Formula	Space group	Case	Method	Remark	Result
ruthenium	P6_3/mmc	Os on Ru's site at the I2 stacking fault on (0001)	r2SCAN meta-GGA	-	Bader charge of Os at the site nearest the fault plane -0.14 e; d_NN(Os), site closest to fault plane 2.639 Å; QTAIM charge of Os at a site remote from the fault -0.12 e; Os nearest-neighbour distance far from the fault plane 2.64 Å; relaxation volume at a bulk-like site far from the fault plane 0.6 Å³
CF2O(ads) → CFO(ads) + F(ads) on the Rh(111) surface	-	-	harmonic transition-state theory on rev-vdW-DF2	this method missed its lab check on barriers; no saddle was found on the path	log10 k_fwd (s⁻¹) at 200 °C 12.4; log10 k_fwd (s⁻¹) at 300 °C 12.6; log10 k_fwd (s⁻¹) at 400 °C 12.9; log10 of the reverse rate constant in s⁻¹ at 300 °C, per site at unit coverages 7.1; log10 of the reactive uptake coefficient per gas-surface collision at T = 300 °C -0.2